Calculated properties

At the DFT-r2SCAN level, Y2Pt3Zn (Fmmm) shows a shortest Pt–Zn distance of 2.45 Å and a shortest Y–Pt distance of 3.01 Å.

According to r2SCAN+rVV10, Pm2Br5 (P21/m) has a shortest Pm–Br distance of 2.92 Å.

At the r2SCAN+rVV10 level, C12H12Br4CuN2 (P-1) shows a shortest H–C distance of 1.08 Å, a shortest N–C distance of 1.33 Å, a C–C nearest-neighbor distance of 1.38 Å, a shortest C–Br distance of 1.90 Å, a shortest N–Cu distance of 1.96 Å and a shortest Cu–Br distance of 2.43 Å.

At the r2SCAN+rVV10 level, Ba4N2Cl (R-3m) shows a shortest Ba–N distance of 2.75 Å and a shortest Ba–Cl distance of 3.29 Å.